Calculations on Zn on Si's site in 4H-SiC (P63mc) (4H polytype, charge -1, spin 1/2, on the hexagonal site of Si, about Cs symmetry, nucleus: C with 4 Si at 1.89 to 1.90 Å, 2.93 Å from the atom with the most spin, mean of 2 alike) with PBEsol on HSE06 geometries (remark: a mean over unlike nuclei or directions) yield an A_iso(¹³C) of 7.85 MHz, an axial component b of the carbon-13 hyperfine tensor (A∥ = a + 2b) of 5.93 MHz and an integrated spin magnetization in the atom's Voronoi volume of 0.054 electrons.